First-principles data

formula; case; functional; remark; result
α-cristobalite SiO2(101) with 4.9 single silanols per nm²; "C atom (bonded to H, 2 C and Mg; one of 8 alike) of intact adsorbed Mg(EtCp)2, coverage 0.61 per nm²"; r²SCAN ΔSCF on r²SCAN+rVV10 geometries; not checked against measurements; "core-level C 1s binding-energy shift (relative to C bonded to H, 2 C and Mg in gaseous Mg(EtCp)2, a mean over 8 such atoms) -0.98 eV; initial-state part of the C 1s shift (relative to C bonded to H, 2 C and Mg in gaseous Mg(EtCp)2, a mean over 8 such atoms) -0.33 eV; final-state (screening) part of the C 1s shift (relative to C bonded to H, 2 C and Mg in gaseous Mg(EtCp)2, a mean over 8 such atoms) -0.65 eV"
amorphous HfO2 bearing 6.7 fluorine atoms per square nanometer; "C atom (bonded to 3 H and Al; C-Al 1.93 Å) of intact adsorbed AlMe2Cl, adsorbate coverage of 0.84 per nm²"; r²SCAN ΔSCF on r²SCAN+rVV10 geometries; "not checked against measurements; one small patch, and a learned potential made the glass; the surface is metastable, as it has a lower form"; "C 1s core-level shift (CLS) referenced to C coordinated by 3 H and Al in the free AlMe2Cl molecule -1.64 eV; ground-state (initial-state) contribution to the C 1s CLS relative to C bonded to 3 H and Al in gas-phase AlMe2Cl -0.52 eV; ΔEFS(C 1s) vs. C(3 H, Al) in AlMe2Cl(g) -1.12 eV"